First-principles data

According to PBEsol ΔSCF on r²SCAN+rVV10 geometries, a surface Si atom (bonded to 3 Co and 2 Si, and to N of the adsorbate; 0.1 Å above the adsorbate-free surface's top heavy atom) beside reacted SiH3(NMe2) (split into C2H8NSi (on Co and Si) and H (on Co and Si)) on bare CoSi2(111), ending in a Si-Co-Si trilayer (coverage 0.91 per nm²) (remark: its lab check passed, but had no case like this; other products may be lower) has a core-level Si 2p3/2 binding energy (from the Fermi level, calibrated to one measured line) of 99.70 eV and a core-level Si 2p3/2 binding-energy shift (relative to the substrate's own line) of 0.13 eV.

According to r²SCAN ΔSCF on r²SCAN+rVV10 geometries, a surface Si atom (bonded to 3 N, and to C of the adsorbate; 0.2 Å below the adsorbate-free surface's top heavy atom; one of 3 alike) beside reacted AlMe3 (split into Al (on N) and 3 × CH3 (on Si)) on bare β-Si3N4 (0001) surface (coverage 0.67 per nm²) (remark: its lab check passed, but had no case like this; the surface is metastable, as it has a lower form; other products may be lower) has a core-level Si 2p3/2 binding energy (from the vacuum level of the adsorbate-free surface, calibrated to one measured line) of 107.00 eV, a core-level Si 2p3/2 binding-energy shift (relative to the substrate's own line) of 0.19 eV, an initial-state part of the Si 2p3/2 shift (relative to the substrate's own line) of 0.14 eV and a final-state (screening) part of the Si 2p3/2 shift (relative to the substrate's own line) of 0.05 eV.

At the PBEsol ΔSCF on r²SCAN+rVV10 geometries level, a surface Si atom (bonded to 3 Si, and to Ti of the adsorbate; 0.1 Å below the adsorbate-free surface's top heavy atom; one of 2 alike) beside intact adsorbed Ti(NMe2)4 on bare Si(100) in the p(2×2) buckled-dimer reconstruction (coverage 0.85 per nm²) (remark: its lab check passed, but had no case like this; partly dissociated, with a bond stretched by over 18%) shows a core-level Si 2p3/2 binding energy (from the vacuum level of the adsorbate-free surface, calibrated to one measured line) of 103.82 eV and a core-level Si 2p3/2 binding-energy shift (relative to the substrate's own line) of -0.52 eV.

According to r²SCAN ΔSCF on r²SCAN+rVV10 geometries, a Si atom (bonded to 2 H and 2 N, and to 2 Ni of the surface) of intact adsorbed SiH2(NMe2)2 on clean NiSi(010) (Pnma setting, b the shortest axis) (coverage 0.89 per nm²) (remark: its lab check passed, but had no case like this; the thin slab distorts; the surface is metastable, as it has a lower form) has a core-level Si 2p3/2 binding energy (from the Fermi level, calibrated to one measured line) of 101.13 eV, a core-level Si 2p3/2 binding-energy shift (relative to the substrate's own line) of 1.57 eV, an initial-state part of the Si 2p3/2 shift (relative to the substrate's own line) of 0.81 eV and a final-state (screening) part of the Si 2p3/2 shift (relative to the substrate's own line) of 0.76 eV.

According to PBEsol ΔSCF on r²SCAN+rVV10 geometries, a Si atom (in C4H11NSi; bonded to N and 2 C, and to O of the surface) of the adsorbed product of the step O-SiMe2(NMe2)* + H → O-SiMe(NMe2)(CH2)* + H2 (earlier: SiMe2(NMe2)2 binds at O-H and loses NMe2 as HNMe2) on hydroxylated α-cristobalite SiO2(101) (single silanols, 4.9 OH/nm²) (coverage 0.61 per nm²) (remark: its lab check passed, but had no case like this; the product may have lower forms) has a core-level Si 2p3/2 binding energy (from the vacuum level of the adsorbate-free surface, calibrated to one measured line) of 107.03 eV and a core-level Si 2p3/2 binding-energy shift (relative to the substrate's own line) of -1.38 eV.